Computed values

- tetragonal CaRhN (P4/mmm): r²SCAN volume-normalized absorption cross section of a small nanosphere in water (400–700 nm) 22 μm²/μm³, volume-normalized absorption cross section of a small nanosphere in water (700–1350 nm) 4.6 μm²/μm³
- hexagonal PrCuSi (P6₃/mmc): r²SCAN volume-normalized absorption cross section of a small nanosphere in water (400–700 nm) 19 μm²/μm³, volume-normalized absorption cross section of a small nanosphere in water (700–1350 nm) 6.7 μm²/μm³
- orthorhombic PrPd₂Ga (Pnma): r²SCAN volume-normalized absorption cross section of a small nanosphere in water (400–700 nm) 16 μm²/μm³, volume-normalized absorption cross section of a small nanosphere in water (700–1350 nm) 5.5 μm²/μm³
- A15 niobium-tin: r²SCAN volume-normalized absorption cross section of a small nanosphere in water (400–700 nm) 11 μm²/μm³, volume-normalized absorption cross section of a small nanosphere in water (700–1350 nm) 4.1 μm²/μm³
- Sc6RhSn2 (P-62m): r²SCAN volume-normalized absorption cross section of a small nanosphere in water (400–700 nm) 16 μm²/μm³, volume-normalized absorption cross section of a small nanosphere in water (700–1350 nm) 7.6 μm²/μm³
- Ca6Ag5In (Cmmm): r²SCAN volume-normalized absorption cross section of a small nanosphere in water (400–700 nm) 44 μm²/μm³, volume-normalized absorption cross section of a small nanosphere in water (700–1350 nm) 5.7 μm²/μm³
- tetragonal Mn₂RhPt (P4/mmm): r²SCAN volume-normalized absorption cross section of a small nanosphere in water (400–700 nm) 8.3 μm²/μm³, volume-normalized absorption cross section of a small nanosphere in water (700–1350 nm) 3.6 μm²/μm³
- orthorhombic Y₆Zn₂Bi (Immm): r²SCAN volume-normalized absorption cross section of a small nanosphere in water (400–700 nm) 22 μm²/μm³, volume-normalized absorption cross section of a small nanosphere in water (700–1350 nm) 6.2 μm²/μm³